Q: What does ωB97M(2)//PBE0-D3(BJ) give for the gas-phase reaction GeBr4 + H2O → GeBr3(OH) + HBr (remark: not checked against measurements)?
A: The heat of reaction at 298 K (ΔH, negative if exothermic) is 35.3 kJ/mol.

Task: estimate the optB88-vdW//PBE0-D3(BJ) result for the gas-phase reaction Al(C2H5)2Br → Al(C2H5)Br + C2H5 (remark: not checked against measurements).
Answer: ΔH_rxn at 298 K 293.8 kJ/mol

Task: estimate the CCSD(T)//PBE0-D3(BJ) result for the gas-phase reaction InMe2(OiPr) + NH3 → InMe2(NH2) + iPrOH (remark: not checked against measurements).
Answer: heat of reaction at 298 K (ΔH, negative if exothermic) 28.1 kJ/mol

Task: estimate the RPBE//PBE0-D3(BJ) result for the gas-phase reaction Al(N(CH3)2)(CH3)2 → AlH(CH3)2 + CH3NCH2 (remark: the same calculation in ωB97M-V missed its lab check).
Answer: ΔH_rxn at 298 K 147.5 kJ/mol

Task: estimate the ωB97M-V//ωB97X-D3(BJ) result for the gas-phase reaction Si(CH3)3(OCH3) + cyclo[OSiH2OSiH2] → Si(CH3)3(OSiH2OSiH2OCH3) (second reactant: a molecular model of a siloxane ring of two Si; surface modeled: silica) (remark: not checked against measurements).
Answer: heat of reaction ΔH at 298 K -154.0 kJ/mol, reaction Gibbs energy Δ_rG at 100 °C and 1 bar -98.6 kJ/mol, reaction Gibbs energy Δ_rG at 200 °C and 1 bar -82.3 kJ/mol, reaction Gibbs energy Δ_rG at 300 °C and 1 bar -65.9 kJ/mol and reaction Gibbs energy Δ_rG at 400 °C and 1 bar -49.6 kJ/mol

Task: estimate the r2SCAN-D4//ωB97X-D3(BJ) result for the MoO2Cl + SiCl4 abstraction channel of the gas-phase MoO2Cl2 + SiCl3 reaction (remark: the same calculation in ωB97M-V missed its lab check on transition metals' reaction enthalpies).
Answer: heat of reaction ΔH at 298 K -14.6 kJ/mol

Task: estimate the ωB97M-V//ωB97X-D3(BJ) result for gas-phase ligand exchange between SiCl(CH3)3 and Zn(C2H5)2 to form SiCl(CH2CH3)(CH3)2 and Zn(C2H5)(CH3) (remark: not checked against measurements).
Answer: heat of reaction ΔH at 298 K -11.3 kJ/mol, reaction Gibbs energy Δ_rG at 100 °C and 1 bar -17.0 kJ/mol, reaction Gibbs energy Δ_rG at 200 °C and 1 bar -18.3 kJ/mol, reaction Gibbs energy Δ_rG at 300 °C and 1 bar -19.6 kJ/mol and reaction Gibbs energy Δ_rG at 400 °C and 1 bar -20.9 kJ/mol

Task: estimate the PBE0-D3(BJ)//ωB97X-D3(BJ) result for gas-phase ligand exchange between GaF3 and AlH3 to form GaHF2 and AlH2F (remark: not checked against measurements).
Answer: heat of reaction ΔH at 298 K -133.3 kJ/mol

Q: What does PW6B95-D3(BJ)//ωB97X-D3(BJ) give for the AlF2 + SiH3F abstraction channel of the gas-phase AlF3 + SiH3 reaction?
A: The heat of reaction ΔH at 298 K is 12.3 kJ/mol.

Task: estimate the CCSD(T)//PBE0-D3(BJ) result for the gas-phase reaction As(NMe2)3 → AsH(NMe2)2 + MeN=CH2 (remark: not checked against measurements).
Answer: heat of reaction at 298 K (ΔH, negative if exothermic) 98.4 kJ/mol

Q: What does CCSD(T)//PBE0-D3(BJ) give for the gas-phase reaction Ti(vinyl)(OMe)3 → TiH(OMe)3 + C2H2 (remark: not checked against measurements)?
A: The heat of reaction at 298 K (ΔH, negative if exothermic) is 173.3 kJ/mol.

Task: estimate the r2SCAN-D4//ωB97X-D3(BJ) result for the gas-phase protolysis Ru(C2H5)Cp(CO)2 + CH3OH → Ru(CH3O)Cp(CO)2 + C2H6 (remark: the same calculation in ωB97M-V missed its lab check on transition metals' reaction enthalpies).
Answer: heat of reaction ΔH at 298 K -1.4 kJ/mol

Task: estimate the r2SCAN-D4//ωB97X-D3(BJ) result for the gas-phase reaction SiCl3(CH2CH2CH3) + Si(OCH3)(OSiH3)3 → SiCl2(OCH3)(CH2CH2CH3) + SiCl(OSiH3)3 (second reactant: a molecular model of a methoxy group; surface modeled: silica) (remark: not checked against measurements).
Answer: heat of reaction ΔH at 298 K -5.6 kJ/mol

Task: estimate the PW6B95-D3(BJ)//ωB97X-D3(BJ) result for the gas-phase silylation reaction GaF3 + Si2H6 → Ga(SiH3)F2 + SiH3F (remark: not checked against measurements).
Answer: heat of reaction ΔH at 298 K -97.2 kJ/mol

Q: What does optB88-vdW//PBE0-D3(BJ) give for the gas-phase reaction SiI3N(C(CH3)(NCH(CH3)2))(CH(CH3)2) → SiI3N(C(CH3)(NCH(CH3)2))(CHCH3) + CH3 (remark: not checked against measurements)?
A: The ΔH_rxn at 298 K is 296.5 kJ/mol.

Task: estimate the CCSD(T)//ωB97X-D3(BJ) result for the gas-phase reaction HN(CH3)2 + Si(OH)3(Si(OH)3) → SiH(OH)3 + Si(OH)3(N(CH3)2) (second reactant: a molecular model of an oxygen vacancy, which is an Si-Si bond; surface modeled: silica) (remark: not checked against measurements).
Answer: heat of reaction ΔH at 298 K -96.6 kJ/mol

Q: What does RPBE//PBE0-D3(BJ) give for the gas-phase reaction Al(CH3CH(CH2)CH3)3 → AlH(CH3CH(CH2)CH3)2 + CH3C(CH2)CH3 (remark: the same calculation in ωB97M-V missed its lab check)?
A: The ΔH_rxn at 298 K is 66.4 kJ/mol.

Q: What does CCSD(T)//PBE0-D3(BJ) give for the gas-phase reaction PH2(nPr) → PH + C3H8 (remark: not checked against measurements)?
A: The heat of reaction at 298 K (ΔH, negative if exothermic) is 186.1 kJ/mol.

Q: What does r2SCAN-D4//ωB97X-D3(BJ) give for the gas-phase oxidative addition Mo(CH2CHCH2)Cp(CO) + SiH4 → MoH(CH2CHCH2)(SiH3)Cp(CO) (remark: the same calculation in ωB97M-V missed its lab check on transition metals' reaction enthalpies; the bond is only partly broken in the product)?
A: The heat of reaction ΔH at 298 K is -123.3 kJ/mol.

Q: What does PBE0-D3(BJ) give for the gas-phase reaction Nb(OEt)5 → Nb(OH)(OEt)4 + C2H4 (remark: not checked against measurements)?
A: The heat of reaction at 298 K (ΔH, negative if exothermic) is 73.0 kJ/mol and the reaction entropy at 298 K and 1 bar is 165 J/(mol K).

Task: estimate the PBE0-D3(BJ) result for the gas-phase reaction Te(OMe)2 → TeH(OMe) + HCHO (remark: not checked against measurements).
Answer: heat of reaction at 298 K (ΔH, negative if exothermic) 75.2 kJ/mol and reaction entropy at 298 K and 1 bar 161 J/(mol K)

Task: estimate the optB88-vdW//PBE0-D3(BJ) result for the gas-phase reaction Zn(C2H5)Br → ZnHBr + C2H4 (remark: not checked against measurements).
Answer: ΔH_rxn at 298 K 100.9 kJ/mol

Q: What does ωB97M-V//ωB97X-D3(BJ) give for the gas-phase reaction of Co(CO)3 with SiH2Cl2 giving the oxidative-addition product Co(SiH2Cl)Cl(CO)3 (remark: this method missed its lab check on transition metals' reaction enthalpies)?
A: The heat of reaction ΔH at 298 K is -37.7 kJ/mol, the reaction Gibbs energy Δ_rG at 100 °C and 1 bar is 23.4 kJ/mol, the reaction Gibbs energy Δ_rG at 200 °C and 1 bar is 40.3 kJ/mol, the reaction Gibbs energy Δ_rG at 300 °C and 1 bar is 57.1 kJ/mol and the reaction Gibbs energy Δ_rG at 400 °C and 1 bar is 73.8 kJ/mol.

Q: What does optB88-vdW//PBE0-D3(BJ) give for the gas-phase reaction Al(C2H5)2(acac) → Al(C2H5)2 + acac (acac: acetylacetonate) (remark: not checked against measurements)?
A: The ΔH_rxn at 298 K is 556.7 kJ/mol.

Q: What does ωB97M(2)//PBE0-D3(BJ) give for the gas-phase reaction InMe2(OiPr) + HF → InMe2F + iPrOH (remark: not checked against measurements)?
A: The heat of reaction at 298 K (ΔH, negative if exothermic) is -41.1 kJ/mol.

Q: What does PBE0-D3(BJ) give for the gas-phase reaction Mo(MeCp)(CO)2(NO) + NH3 → Mo(NH2)(CO)2(NO) + MeCpH (remark: not checked against measurements)?
A: The heat of reaction at 298 K (ΔH, negative if exothermic) is 202.5 kJ/mol and the reaction entropy at 298 K and 1 bar is 53 J/(mol K).

Q: What does PBE0-D3(BJ) give for the gas-phase reaction Ir(C2H4)2Cp → Ir(C2H4)Cp + C2H4 (remark: not checked against measurements)?
A: The ΔH_rxn at 298 K is 211.3 kJ/mol and the reaction entropy at 298 K and 1 bar is 168 J/(mol K).

Task: estimate the rev-vdW-DF2//PBE0-D3(BJ) result for the gas-phase reaction Al(CH3CH(CH2)CH3)2(MeCp) → Al(CH3CH(CH2)CH3)(CH3CHCH2)(MeCp) + CH3 (remark: not checked against measurements).
Answer: ΔH_rxn at 298 K 311.8 kJ/mol

Task: estimate the ωB97M(2)//PBE0-D3(BJ) result for the gas-phase reaction SiH3(iPr) → SiH4 + propene (remark: not checked against measurements).
Answer: heat of reaction at 298 K (ΔH, negative if exothermic) 109.8 kJ/mol

Q: What does CCSD(T)//ωB97X-D3(BJ) give for the gas-phase oxidative addition Ni(CO)3 + CH3OH → NiH(CH3O)(CO)3 (remark: the same calculation in ωB97M-V missed its lab check on transition metals' reaction enthalpies; a large T1 diagnostic; the path may end in a higher isomer of the product)?
A: The heat of reaction ΔH at 298 K is 104.1 kJ/mol.

Task: estimate the r2SCAN-D4//ωB97X-D3(BJ) result for the gas-phase silylation reaction ZnCl2 + Si2H6 → Zn(SiH3)Cl + SiH3Cl (remark: not checked against measurements).
Answer: heat of reaction ΔH at 298 K -4.1 kJ/mol

Q: What does PBE0-D3(BJ) give for the gas-phase reaction BH2OH → BH2O + H (remark: not checked against measurements)?
A: The ΔH_rxn at 298 K is 398.3 kJ/mol and the reaction entropy at 298 K and 1 bar is 113 J/(mol K).